| compound | case | functional | remark | result |
|---|---|---|---|---|
| clean W(110) surface | reaction MoF6 → MoF5* + F* at a full inhibitor layer of acetic acid (bound by AcOH → C2H3O2* + ½ H2; 7.4 per nm²), less one molecule per cell,, lateral cell area 1.48 nm², under 10 Pa of gas | transition-state theory on optB88-vdW//r2SCAN+rVV10 | not checked against measurements; a product has no bond to the surface, and might desorb; each molecule is taken to wait as the bound ion; with estimated vibrations | lg(k_rev/s⁻¹), T = 400 °C 1.5 |
| clean Ru(0001) surface | reaction Hf(NO3)4 → HfN4O12* (with its ring open) at a full inhibitor layer of acetylacetone (enol) (bound by Hacac → C5H7O2* + ½ H2; 2.5 per nm²), lateral cell area 1.57 nm², under 10 Pa of gas | transition-state theory on rev-vdW-DF2//r2SCAN+rVV10 | not checked against measurements; from a constrained structure, not a true saddle; the inhibitors move aside, over an unknown barrier; the rate leaves out the wait in a deeper state, so may be far too fast; the top may be a constrained point on the way into the layer; with estimated vibrations | lg(k_rev/s⁻¹), T = 250 °C -19.3; base-10 logarithm of the reactive sticking coefficient, 250 °C -6.5 |
| amorphous HfO₂ with 6.7×10¹⁴ OH/cm² | reaction Hf(NEtMe)4 → HfC12H32N4(H)* (in which the surface's O-H bond parts, with what it took from the surface in brackets; Hf(NEtMe)4 = tetrakis(ethylmethylamido)hafnium) at a full inhibitor layer of bis(dimethylamino)dimethylsilane (bound by SiMe2(NMe2)2 + H* → SiC4H12N* + C2H7N; 1.7 per nm²), lateral cell area 1.19 nm², under 10 Pa of gas | transition-state theory on ωB97M-V//r2SCAN+rVV10 | not checked against measurements; a product has no bond to the surface, and might desorb; one patch of a glass that a learned potential made; with estimated vibrations | lg(k_rev/s⁻¹), T = 250 °C 11.7 |
| bare TiN(100) | reaction [C2H3O2]* + Zr(NMe2)4 → NMe2* + [C2H3O2]Zr(NMe2)3* (Zr(NMe2)4 = tetrakis(dimethylamido)zirconium) at a full inhibitor layer of acetic acid (bound by AcOH → C2H3O2* + ½ H2; 5.6 per nm²), 1.78 nm² cell, gas at 10 Pa | transition-state theory on rev-vdW-DF2//r2SCAN+rVV10 | not checked against measurements; a higher saddle may lie on the way; an unconfirmed saddle; with estimated vibrations | lg(k_rev/s⁻¹), T = 250 °C 0.8 |